Calculated properties

C16 O48 Pb1 Ti7 (space group P-1); r2SCANh; calculated band gap including spin-orbit coupling: 3.12 eV; density ρ: 2.98 g/cm^3; energy above the convex hull of competing phases: 54 meV per atom
BiZn8Ga15Ge8N32 (space group I-4); r2SCANh; calculated band gap including spin-orbit coupling: 1.49 eV; density ρ: 6.33 g/cm^3; energy above the convex hull of competing phases: 68 meV per atom
Sn15SiH64 (space group P1); HSE; calculated band gap including spin-orbit coupling: 6.12 eV
Cd7 Ge1 Hg16 Mg8 S32 (space group I-42m); HSEsol; calculated band gap including spin-orbit coupling: 0.96 eV; density ρ: 5.66 g/cm^3; energy above the convex hull of competing phases: 40 meV per atom
Bi8 Ga16 Mo1 S31 (space group P1); r2SCANh; calculated band gap including spin-orbit coupling: 1.35 eV; density ρ: 4.67 g/cm^3; energy above the convex hull of competing phases: 94 meV per atom
Ag16 B8 Ga7 S32 Sc1 (space group I-4); r2SCANh; calculated band gap including spin-orbit coupling: 2.80 eV; density ρ: 4.62 g/cm^3; energy above the convex hull of competing phases: 34 meV per atom
Ag1 Cu15 S8 Se16 Si8 (space group P1); r2SCANh; calculated band gap including spin-orbit coupling: 1.80 eV; density ρ: 4.92 g/cm^3; energy above the convex hull of competing phases: 29 meV per atom
Na2AgAl3(P2S6)3 (space group C2); HSE; calculated band gap including spin-orbit coupling: 3.15 eV
Bi3 La12 O28 Ta1 (space group C2/m); r2SCANh; calculated band gap including spin-orbit coupling: 3.01 eV; density ρ: 7.03 g/cm^3; energy above the convex hull of competing phases: 2 meV per atom
K16 S16 Se8 Si7 Zr1 (space group Cm); HSE; calculated band gap including spin-orbit coupling: 3.27 eV
Cu15 Ge8 Li1 S32 Zn8 (space group P-4); r2SCANh; calculated band gap including spin-orbit coupling: 1.57 eV; density ρ: 4.32 g/cm^3; energy above the convex hull of competing phases: 5 meV per atom
Al32SbN31 (space group P-43m); HSE; calculated band gap including spin-orbit coupling: 2.09 eV
Bi3 Nb12 O36 Sc1 (space group Cm); r2SCANh; calculated band gap including spin-orbit coupling: 3.41 eV; density ρ: 6.04 g/cm^3; energy above the convex hull of competing phases: 31 meV per atom
As16 Mg16 P15 Sb1 Sn16 (space group C2); HSEsol; calculated band gap including spin-orbit coupling: 1.56 eV; density ρ: 4.07 g/cm^3; energy above the convex hull of competing phases: 16 meV per atom
Bi7 La1 O44 Ti16 (space group P1); r2SCANh; calculated band gap including spin-orbit coupling: 3.38 eV; density ρ: 6.18 g/cm^3; energy above the convex hull of competing phases: 3 meV per atom
Mg28CdZn2SnO32 (space group I4/mmm); r2SCANh; calculated band gap including spin-orbit coupling: 2.42 eV; density ρ: 4.16 g/cm^3; energy above the convex hull of competing phases: 95 meV per atom
Mg8Hg8Cd16Se31S (space group Cm); HSEsol; calculated band gap including spin-orbit coupling: 1.41 eV; density ρ: 5.74 g/cm^3; energy above the convex hull of competing phases: 18 meV per atom
Au1 Ba16 Cu15 O24 (space group Cm); r2SCANh; calculated band gap including spin-orbit coupling: 3.10 eV; density ρ: 5.23 g/cm^3; energy above the convex hull of competing phases: 36 meV per atom
Ba24Bi15O60(PO4) (space group R3m); HSE; calculated band gap including spin-orbit coupling: 2.85 eV
Ag8 Ga7 In1 S32 Zn16 (space group I-42m); r2SCANh; calculated band gap including spin-orbit coupling: 2.64 eV; density ρ: 4.44 g/cm^3; energy above the convex hull of competing phases: 12 meV per atom
BiAl7Te16O44 (space group P1); r2SCANh; calculated band gap including spin-orbit coupling: 3.65 eV; density ρ: 5.22 g/cm^3; energy above the convex hull of competing phases: 26 meV per atom
In31 S16 Sb1 Te32 (space group Cm); HSEsol; calculated band gap including spin-orbit coupling: 1.33 eV; density ρ: 5.33 g/cm^3; energy above the convex hull of competing phases: 52 meV per atom
O15 Pb16 Te1 (space group Cm); HSE06+D3; calculated band gap including spin-orbit coupling: 2.04 eV; density ρ: 9.55 g/cm^3; energy above the convex hull of competing phases: 81 meV per atom
MgCd7Ga8P8S8 (space group P1); r2SCANh; calculated band gap including spin-orbit coupling: 2.32 eV; density ρ: 4.36 g/cm^3; energy above the convex hull of competing phases: 49 meV per atom
Bi23 Ge2 O40 Sb1 (space group P1); r2SCANh; calculated band gap including spin-orbit coupling: 3.24 eV; density ρ: 9.03 g/cm^3; energy above the convex hull of competing phases: 5 meV per atom
Ca14 Cd1 O16 Zn1 (space group P4mm); HSE; calculated band gap including spin-orbit coupling: 4.47 eV; density ρ: 3.82 g/cm^3; energy above the convex hull of competing phases: 23 meV per atom
C16 Hf7 N32 Pb1 (space group C2); r2SCANh; calculated band gap including spin-orbit coupling: 2.40 eV; density ρ: 3.87 g/cm^3; energy above the convex hull of competing phases: 89 meV per atom
Al15 N16 O16 Sb1 Zn16 (space group Cm); r2SCANh; calculated band gap including spin-orbit coupling: 2.85 eV; density ρ: 4.78 g/cm^3; energy above the convex hull of competing phases: 44 meV per atom
Ag16 Al1 F56 Ga7 Mg8 (space group C2/m); HSE; calculated band gap including spin-orbit coupling: 3.76 eV
Pb7CdTi12O32 (space group Cm); HSE06+D3; calculated band gap including spin-orbit coupling: 2.81 eV; density ρ: 6.46 g/cm^3; energy above the convex hull of competing phases: 44 meV per atom
Cd1 O48 Pb15 Sb8 Tm8 (space group P1); r2SCANh (remark: 4f levels left out); calculated band gap including spin-orbit coupling: 3.76 eV
Ca7 Mg1 O32 Zr12 (space group Cm); HSE; calculated band gap including spin-orbit coupling: 5.38 eV